Calculated properties

When Cd1 In2 O6 Si1 (R3) (R3 atomic arrangement with 65% mixed pairs) is calculated with DFT-HSE06, the energy per atom referenced to the R-3 atomic arrangement is -17.26 meV atom⁻¹.